DFT results

| Crystal | Symmetry | Method | Remark | Result |
|---|---|---|---|---|
| KCs2BP2 | C2/m, monoclinic | r2SCAN+rVV10 | - | m_e* 0.97 m_0 |
| NbPd2Te3 | P21/m | r2SCAN+rVV10 | - | elastic constant C11 43.2 GPa; elastic constant C12 29.0 GPa; elastic constant C13 28.5 GPa; elastic constant C22 70.3 GPa; elastic constant C23 34.3 GPa; elastic constant C33 86.0 GPa |
| AcHF10B2 | P21/m, monoclinic | r²SCAN | - | elastic constant C11 39.8 GPa; elastic constant C12 21.4 GPa; elastic constant C13 22.5 GPa; elastic constant C22 60.4 GPa; elastic constant C23 31.9 GPa; elastic constant C33 38.4 GPa |
| RuTa2Zr | Immm, orthorhombic | r²SCAN | metallic, and in good metals electrons carry most of the heat | Pugh's ratio B/G 2.20; longitudinal wave speed c_L 4.92 km s⁻¹; shear wave velocity 2.62 km s⁻¹; mean acoustic wave velocity 2.93 km s⁻¹; Debye characteristic temperature 334 K; minimal lattice thermal conductivity (k_min) 0.83 W m-1 K-1 |
| IrSiTe | P21/c, monoclinic | r2SCAN shifted to the HSE06 gap | - | calculated energy difference ΔE (absorption onset minus band gap) 0.22 eV; threshold energy for direct absorption of 10 per micrometer 1.91 eV; absorption coefficient at 589 nm from direct transitions 19 per μm; ideal solar cell efficiency for a 0.5 μm thick absorber with direct absorption only 23.4 % |
| Na3U2TiS6 | C2/m | r²SCAN | - | mean Bader effective charge Q_B of Na 0.86 e; mean Bader effective charge Q_B of U 1.96 e; mean Bader effective charge Q_B of Ti 1.56 e; mean Bader effective charge Q_B of S -1.35 e |
| Na3Ba2PaS6 | C2/m | r2SCAN+rVV10 shifted to the HSE06 gap | - | threshold energy for direct absorption of 1 per micrometer 3.57 eV; calculated energy difference ΔE (absorption onset minus band gap) 0.32 eV; threshold energy for direct absorption of 10 per micrometer 3.64 eV; absorption coefficient at 589 nm from direct transitions 0.00 per μm; ideal solar cell efficiency for a 0.5 μm thick absorber with direct absorption only 1.4 % |
| Bi2Ca4Te | I-42d, tetragonal | r2SCAN+rVV10 | - | 5p orbital population per Te atom (occupied states) 5.3; normalized first moment of the occupied Te 5p projected density of states about the VBM -3.09 eV |
| ZnAg2Zr | F-43m, cubic | r²SCAN | - | reflectance trough wavelength 400 nm; minimum reflectance of the dip 29 % |
| TlYbSe2 | R-3m | r2SCAN+rVV10 | - | Pugh's ratio B/G 1.82; longitudinal wave speed c_L 3.09 km s⁻¹; shear wave velocity 1.74 km s⁻¹; mean acoustic wave velocity 1.94 km s⁻¹; Debye characteristic temperature 191 K; minimal lattice thermal conductivity (k_min) 0.40 W m-1 K-1 |
| Sr4CrNb3O12 | Im-3m | r2SCAN+U | - | magnetic moment on the chromium atom 2.30 μ_B; magnetic moment on the niobium atom -0.28 μ_B |
| Cr2HoKO8 | P-3m1, trigonal | r²SCAN | - | shortest Cr–O distance 1.59 angstrom; shortest Ho–O distance 2.22 angstrom; shortest K–O distance 2.88 angstrom |